| formula | space group | case | theory | remark | result |
|---|---|---|---|---|---|
| amorphous Ta2O5 with 4.7 OH per nm² | - | tetrakis(dimethylamido)hafnium adsorbed on a full inhibitor layer of butanethiol (bound by BuSH + OH* → C4H9S* + H2O; 3.1 per nm²), less one molecule per cell,, 1.27 nm² cell, gas at 10 Pa | transition-state theory on optB88-vdW//r2SCAN+rVV10 | not checked against measurements; one patch of a glass that a learned potential made; the slab has a lower form; with estimated vibrations | log10(θ) at adsorption-desorption equilibrium for the intact molecule, 250 °C, reactions ignored -5.1 |
| BF3 adsorbed on the clean, buckled-dimer Si(100)-p(2×2) surface | - | molecular adsorption, coverage 0.85 nm⁻² | r2SCAN+rVV10 | at best metastable, as a reacted form is lower in r2SCAN+rVV10 | total Bader charge summed over the adsorbate atoms, net of nuclear charge -0.33 e; change in vacuum level on adsorption 0.64 eV |
| a-Si3N4 with an areal density of 4.3 per nm² for NH2 and 4.3 per nm² for NH | - | reaction RuO4 → RuO4* (in which the surface's Si-N bond parts) at a full inhibitor layer of acetic acid (bound by AcOH + NH2* → C2H3O2* + NH3; 4.3 per nm²), at a gas pressure of 10 Pa, in a 1.16 nm² simulation cell | transition-state theory on r2SCAN+rVV10 | not checked against measurements; from a constrained structure, not a true saddle; its edge-sharing tetrahedra may be unusually reactive; its electronic state is in doubt; one patch of a glass that a learned potential made; the final products' energy is unknown; the slab has a lower form; with estimated vibrations | base-10 logarithm of the per-site net rate in s⁻¹ at 150 °C, assuming no competing reactions -41.8; base-10 logarithm of the per-site net rate in s⁻¹ at 250 °C, assuming no competing reactions -33.6; base-10 logarithm of the per-site net rate in s⁻¹ at 350 °C, assuming no competing reactions -28.1 |
| Al0.67Sc0.33N (wurtzite), In content 12.5% of cation sites | - | σ = 0, Al26Sc16In6N48 SQS (one configuration), lowest path found for P reversal of 48 f.u., no constraint on the path | LDA | not checked against measurements | switching barrier E_b 72.2 meV per formula unit |
| a-HfO2 with an OH site density of 6.7 sites/nm² | - | reaction O-H* + Hf(NEtMe)4 → O-Hf(NEtMe)3* + HNEtMe (Hf(NEtMe)4 = tetrakis(ethylmethylamido)hafnium) at a full inhibitor layer of butanethiol (bound by BuSH + OH* → C4H9S* + H2O; 3.3 per nm²), slab cell with a surface area of 1.19 nm² | r2SCAN+rVV10 | not checked against measurements; a surface atom is drawn up, over an unknown barrier; one patch of a glass that a learned potential made; the separated products may be too high | reaction energy from the separated reactants to the separated products -0.33 eV |
| Ti(N(CH3)2)2(NH)Cl2 adsorbed on N/Ti-terminated TiN(100) | - | - | rev-vdW-DF2 | this method missed its lab check | ΔE_form, energy zero set by solid Ti and CH4, NH3, HCl and H2 gases -3.70 eV |
| reaction between adsorbed Rh(acac)2 and one oxygen adatom on Rh(111) yielding surface-bound Rh(CH3C(O)CHC(CH2)O)(acac) and OH species | - | acac: acetylacetonate | rev-vdW-DF2 | this method puts whole depositions too far uphill | Δ_rE for separately adsorbed species -0.13 eV |
| RhAl (CsCl prototype), Σ5 (310)[001] symmetric tilt GB, Mo on Rh site | - | one segregated atom for every 0.84 nm² of boundary | GGA-PBEsol | not checked against measurements | solute segregation energy to the energetically preferred site from a substitutional site in bulk RhAl (negative if bound) -0.52 eV |
| electron-attachment-induced fragmentation of vapor-phase TiH2 into TiH⁻ and neutral H | - | - | ωB97M-V//ωB97X-D3(BJ) | not checked against measurements | 0 K thermochemical threshold energy 2.07 eV |
| lone zinc atom on a free-standing one-layer 1H-MoSe2 membrane with one missing Se atom in the top face | - | - | r2SCAN+rVV10 | this method missed its lab check | binding strength at the deepest site, measured from the isolated atom (positive if bound) 1.34 eV; transition-state energy relative to the isolated atom, for passage through the sheet 2.52 eV; energy at the most stable site relative to bulk Zn 0.35 eV; energy relative to bulk Zn at the transition state for passing through 4.21 eV; ΔE at the most stable site, relative to an adatom on the defect-free sheet -1.14 eV; relative energy of the pass-through transition state (zero: adatom on pristine sheet) 2.72 eV |
| a parallel bilayer of H-MoTe2 sliding from AbA BcB to AbA CaC stacking | - | sites lettered from the bottom, anions in capitals | r2SCAN+rVV10 | - | lattice constant (fixed at the monolayer value) 3.536 angstrom |
| sinoite (disilicon dinitride oxide) | - | point defect N_O, charge -1, Cs symmetry, local vibrational mode: the highest of 2, an asymmetric Si-N-Si stretch | r²SCAN | its lab check passed, but had no case like this | harm. freq. 1317 cm⁻¹; harmonic LVM frequency (defect nitrogen as ¹⁵N instead of ¹⁴N) 1284 cm⁻¹ |
| amorphous oxide with a metal composition of In:Ga:Zn = 4:2:3 | - | O atom (bonded to 3 In and 1 Zn; 3.36 Å from the defect) at interstitial H (charge +1; as a hydroxyl; nearest metals In at 2.6 Å, In at 2.6 Å, In at 2.7 Å, Ga at 2.8 Å and In at 3.0 Å) | r²SCAN | such values missed their lab check; a learned potential made the glass | ¹⁷O QCC (C_Q) -2.47 MHz; asymmetry η_Q of the quadrupole coupling tensor 0.57 |
| gaseous FeO(OH)2 | - | name: dihydroxooxoiron | ωB97M-V//ωB97X-D3(BJ) | not checked against measurements; spin-contaminated | vertical ionization energy 10.46 eV; vertical detachment energy of the anion 3.36 eV |
| MoOF3 on the (110) surface of molybdenum | - | - | r2SCAN+rVV10//rev-vdW-DF2 | the same calculation in rev-vdW-DF2 missed its lab check on binding energies | ΔG_ads (harmonic approximation, 200 °C, 10 Pa) -3.03 eV; ΔG_ads (harmonic approximation, 300 °C, 10 Pa) -2.72 eV; ΔG_ads (harmonic approximation, 400 °C, 10 Pa) -2.42 eV |
| the reaction SiHN(C(CH3)(NCH3))(CH3)* → SiN(C(CH3)(NCH3))(CH3)* + H* on Co/Si-terminated CoSi(100) | - | - | harmonic transition-state theory on r2SCAN+rVV10//rev-vdW-DF2 | the same calculation in rev-vdW-DF2 missed its lab check on barriers; the slab's lower magnetic state isn't used | log10(k_f/s⁻¹) at 200 °C 9.8; log10(k_f/s⁻¹) at 300 °C 10.4; log10(k_f/s⁻¹) at 400 °C 10.8; log10 of the reverse rate constant in s⁻¹ at 300 °C, per site at unit coverages 13.1 |
| α-Al2O3(0001) (initially bare) at a coverage of 10.2 HBr/nm² | - | A = 1.37 nm² per surface cell | HSE06//r2SCAN+rVV10 | a rebuilt layer, which a real surface needn't reach | highest occupied state of the slab's upper half relative to the vacuum level -7.87 eV; vacuum-referenced CBM projected on the upper half of the slab -2.86 eV |
| free-standing α-Al2O3 in the corundum structure (R-3c, (10-10) slab, thickness = 8 cation layers) | - | indexed on a 4.8 × 4.8 × 13.0 Å cell, 2×1 cell, bare, doped with 1 Y for Al per 123 Å² cell, dopants in the second cation layer | LDA on r2SCAN+rVV10 geometries | not checked against measurements | solution energy (taking up bixbyite Y2O3 and giving off corundum) -1.048 eV per Y; vacuum-level step change ΔΔE_vac (doped minus undoped, dopant side minus opposite side) 0.09 eV |
| diamond-cubic Ge | Fd-3m | Y on Ge's site, charge -1, Y relaxed off the site, no free-carrier scattering, 1e20 defects/cm³ | r2SCAN + T-matrix and Boltzmann transport | this method missed its lab check on dopants that give free carriers; rough, as an atom is too loosely held to be harmonic | 200 K lattice thermal conductivity 26.4 W/(m K); 400 K lattice thermal conductivity 17.4 W/(m K); 600 K lattice thermal conductivity 13.3 W/(m K) |
| methylated a-SiO2 (SiOCH model) with 2.8 Si-CH3 and 1.4 OH per nm² | - | reaction O-H* + Mo(NtBu)2(NMe2)2 → O-Mo(NtBu)(NHtBu)(NMe2)2* (Mo(NtBu)2(NMe2)2 = bis(tert-butylimido)bis(dimethylamido)molybdenum), at a gas pressure of 10 Pa, in a 1.45 nm² simulation cell | transition-state theory on HSE06-D3(BJ)//r2SCAN+rVV10 | r2SCAN+rVV10 missed its lab check on sticking probabilities; one patch of a glass that a learned potential made; the product can fall back, so it assumes a further step that takes 1 s; the slab may have a lower form; with estimated vibrations | base-10 logarithm of the per-site net rate in s⁻¹ at 150 °C, assuming no competing reactions -2.1; base-10 logarithm of the per-site net rate in s⁻¹ at 250 °C, assuming no competing reactions -5.1; base-10 logarithm of the per-site net rate in s⁻¹ at 350 °C, assuming no competing reactions -7.1; base-10 logarithm of the per-site net rate in s⁻¹ at 450 °C, assuming no competing reactions -8.5 |
| dissociation of CrO(OH) into Cr(OH) and O in the gas phase | - | - | CCSD(T)//ωB97X-D3(BJ) | not checked against measurements; some of this molecule's thresholds have a large triples correction | ΔE_diss(0 K) 5.64 eV |
| amorphous oxide with a metal composition of In:Ga:Zn = 1:1:2 | - | O atom (bonded to 2 Ga and 2 Zn at 1.87 to 2.03 Å), quenched structure 1, no defects | LAK on r2SCAN geometries | such values missed their lab check; a learned potential made the glass | ¹⁷O QCC (C_Q) 3.15 MHz |
| clean W(110) surface | - | reaction HfCp(NMe2)3 → C11H22HfN3* + H* (by C-H scission; HfCp(NMe2)3 = (cyclopentadienyl)tris(dimethylamido)hafnium) at a full inhibitor layer of pyridine (bound by pyridine → C5H4N* + ½ H2; 4.7 per nm²), at a gas pressure of 10 Pa, in a 1.48 nm² simulation cell | transition-state theory on rev-vdW-DF2//r2SCAN+rVV10 | not checked against measurements; a product has no bond to the surface, and might desorb; with estimated vibrations | log10(k_rev/s⁻¹) at 250 °C -1.8 |
| copper | Fm-3m, No. 225 | W solute atom at the (111) surface, unreconstructed (557) slab with close-packed, square-faceted steps and 12.4 Å terraces, W incorporated into the step edge on Cu lattice sites at 7.6 Å intervals | RPBE on rescaled PBEsol geometries | - | atomic magnetic moment of tungsten 1.7 Bohr magnetons |
| transition state for diffusion of O into the Al-terminated θ-CuAl2(001) surface | - | the most weakly bound atom of an adsorbed layer of 9.6 O atoms/nm² (7 per cell), with the others left on the surface, between its most stable site up to 2.15 Å deep and that 2.15 to 5 Å deep | rev-vdW-DF2 | the layer reconstructs the surface, and other reconstructions may be lower; a whole plane shifted sideways, so it may depend on the slab's size | maximum host-atom displacement induced by all O atoms in the cell 1.32 angstrom; lattice distortion energy of the host per cell, induced by all O atoms together 2.50 eV |
| splitting of chemisorbed CHCC into adsorbed CCC and a hydrogen adatom on Si-terminated TaSi2(10-12) | - | - | harmonic transition-state theory on r2SCAN+rVV10//rev-vdW-DF2 | the same calculation in rev-vdW-DF2 missed its lab check on barriers; the surface itself rearranges | log10(k_f/s⁻¹) at 200 °C -0.1; log10(k_f/s⁻¹) at 300 °C 2.2; log10(k_f/s⁻¹) at 400 °C 3.9; log10 of the reverse rate constant in s⁻¹ at 300 °C, per site at unit coverages 3.8 |
| clean Ru(0001) surface | - | reaction HfCp(NMe2)3 → Hf(C5H5)(NMe2)2* + NMe2* (HfCp(NMe2)3 = (cyclopentadienyl)tris(dimethylamido)hafnium) at a full inhibitor layer of butanal (bound by butanal → C4H7O* + ½ H2; 3.8 per nm²), at a gas pressure of 10 Pa, in a 1.57 nm² simulation cell | transition-state theory on rev-vdW-DF2//r2SCAN+rVV10 | not checked against measurements; an unconfirmed saddle; the product can fall back, so it assumes a further step that takes 1 s; with estimated vibrations | base-10 logarithm of the per-site net rate in s⁻¹ at 150 °C, assuming no competing reactions -33.8; base-10 logarithm of the per-site net rate in s⁻¹ at 250 °C, assuming no competing reactions -31.3; base-10 logarithm of the per-site net rate in s⁻¹ at 350 °C, assuming no competing reactions -29.5 |
| gas-phase reaction e + SnH3(NH2) → SnH2(NH2) + H⁺ + 2e | - | - | PBE0-D3(BJ)//ωB97X-D3(BJ) | not checked against measurements | 0 K thermochemical threshold energy 16.58 eV |
| SiH4 adsorbed on bare In0.5Ga0.5As(110) | - | coverage 0.69 per nm², intact | RPA+rSE@PBEsol//r2SCAN+rVV10 | not checked against measurements; the alloy is an ordered stand-in | E_ads (negative for stable adsorption) -0.31 eV |
| bare RuAl(110) surface | - | surface Ru atom (bonded to 6 Al and 4 Ru, and to N of the adsorbate; 0.1 Å above the adsorbate-free surface's top heavy atom) beside intact adsorbed NH3, at a coverage of 1.00/nm² | r2SCAN+rVV10 | - | length of the shortest ruthenium–aluminum bond 2.58 angstrom; Ru-Al bond length (max) 2.66 angstrom; smallest bonded Ru–Ru distance 3.01 angstrom; maximum Ru–Ru bond length 3.07 angstrom; Ru–N(ads) bond length 2.22 angstrom |
| C | Fd-3m | Nb on C's site, charge +1, Nb relaxed off the site, no free-carrier scattering, 1e20 defects/cm³ | PBEsol (partly with r2SCAN force constants) + T-matrix and Boltzmann transport | the same calculation in r2SCAN missed its lab check on dopants that give free carriers; from a small supercell, whose images affect the defect strongly | lattice thermal conductivity at 300 K with a boundary scattering length of 20 nm 58.7 W/(m K); lattice thermal conductivity at 300 K with a boundary scattering length of 100 nm 140 W/(m K); lattice thermal conductivity at 300 K with a boundary scattering length of 1000 nm 237 W/(m K) |
| gaseous phosphoryl chloride (POCl3) | - | P atom (bonded to O and 3 Cl), isolated molecule | PBEsol ΔSCF on r2SCAN+rVV10 geometries | - | P 2p3/2 XPS binding energy on the vacuum scale with single-line experimental calibration 140.72 eV; P 2p3/2 chemical shift referenced to the phosphorus atom bonded to 3 H in the free PH3 molecule 3.69 eV |